{"formula": "bromine–gold neutral-atom pair in isolation", "case": "lowest electronic state found, relative to the separated-atom limit", "xc": "scalar-relativistic MP2", "remark": "not checked against measurements; less sure, as one determinant describes the pair poorly", "pair interaction energy at an interatomic distance of 0.6 Å [eV]": 1731.8, "pair interaction energy at an interatomic distance of 0.7 Å [eV]": 994.9}